Simulation summary

1. ZrNbGe2S8 in Immm, #71: PBE V/N 21.2 A^3/atom